Computed values

Task: estimate the DFT-r2SCAN result for Pd-doped Σ19 (116)[1-10] symmetric tilt grain boundary in bcc Mo (most stable site, solute coverage of 1 atom per 0.61 nm²).
Answer: distance between the palladium solute and its closest molybdenum neighbor 2.45 Å, Bader partial charge of the Pd impurity atom -0.92 e and V_Vor(Pd solute) 16.2 Å3